Within transition-state theory on HSE06-D3(BJ)//r2SCAN+rVV10 with a ωB97M-V cluster correction, the reaction Sn-O-H* + Ti(OMe)4 → Sn-O-Ti(OMe)3* + MeOH (next cycle's ligand exchange; following O-H* + SnCl4 → O-SnCl3* + HCl and then O-SnCl3* + H2O → O-SnCl2(OH)* + HCl and then O-SnCl2(OH)* + H2O → O-SnCl(OH)2* + HCl and then O-SnCl(OH)2* + H2O → O-Sn(OH)3* + HCl; the grafted Sn is bonded to one O and one OH of the surface) on low-cristobalite SiO2(101) carrying 4.9 single (Q³) SiOH groups per 100 Å² (calculated in a cell of 1.63 square nanometers) (remark: r2SCAN+rVV10 missed its lab check on barriers; a lower path may exist; other bonds change too; the products lie above the transition state; the starting surface has a lower form) is found to have a decadic logarithm of the unimolecular rate constant (s⁻¹) for reaction of the adsorbed complex at 100 °C of 2.0, a decadic logarithm of the unimolecular rate constant (s⁻¹) for reaction of the adsorbed complex at 200 °C of 4.2, a decadic logarithm of the unimolecular rate constant (s⁻¹) for reaction of the adsorbed complex at 300 °C of 5.6 and a decadic logarithm of the unimolecular rate constant (s⁻¹) for reaction of the adsorbed complex at 400 °C of 6.6.